First-principles data

PbTmCuSe₃ (Pnma) by r2SCAN shifted to the HSE06 gap → refractive index at long wavelengths 3.06, electronic permittivity 9.39, refractive index at 589 nm 3.55, birefringence at long wavelengths 0.097, birefringence at 589 nm 0.197, onset of direct absorption at 1 per μm 2.20 eV